We ran DFT (PBE) on the (11-20) surface of CoNiSi4 (R-3m) (7.6 Å film) and found that its mean distance to the closest neighbouring atom is 2.322 angstrom, its film thickness t from the outermost nuclear positions is 5.844 angstrom and its min. internuclear distance is 2.293 angstrom.